Simulation summary

- 3C-SiC (F-43m), Zn on Si's site, 3C polytype, charge 0, spin 1, about C3v symmetry: PBEsol on HSE06 geometries (remark: such values missed their lab check; not corrected for spin contamination) spin-spin dipolar zero-field splitting parameter D 1577 MHz, absolute value of the rhombic ZFS parameter E (spin-spin part) 0.00 MHz
- zircon (ZrSiO4), N_O, q = +3, S = 1, approximate C1 symmetry: DD-PBE0 on HSE06 geometries (remark: such values missed their lab check; this charge is never the stable one; a lower, rearranged state exists; not corrected for spin contamination) spin-spin dipolar zero-field splitting parameter D 45720 MHz, absolute value of the rhombic ZFS parameter E (spin-spin part) 265 MHz
- wurtzite ZnO (P63mc), N on O's site next to Na on Zn's site, charge +2, spin 1, about C1 symmetry: HSE06 hybrid DFT (remark: such values missed their lab check; not corrected for spin contamination; values under 150 MHz may be the supercell's) spin-spin dipolar zero-field splitting parameter D 34119 MHz, absolute value of the rhombic ZFS parameter E (spin-spin part) 34 MHz